Within rev-vdW-DF2, the band of the C-H stretch of CH bonded to two C and three W (one mode per cell) at the reacting site after the step RuCp2 → Ru(C5H5)* + C5H5* on pristine W(110) (supercell cross-section 1.1 nm²) (remark: the product may have lower forms) is found to have a bond length averaged over the stretching bonds of 1.116 Å.
Within LAK on r²SCAN geometries, R3m InGaZnO4 with 2.78% of the O atoms replaced by Br (1.4×10²¹ cm⁻³) (Ga/Zn layer-ordered crystal, charge-neutral dopants repeated periodically, Ga_1Zn_3-coordinated Cs site, cell at the pristine-host r2SCAN lattice, spin-orbit omitted) (remark: not checked against measurements) is found to have an electron–dopant scattering potential (rms matrix element × cell volume) for states 0.73 Å⁻¹ apart and 1.51 eV from the band edge of 25 eV Å³.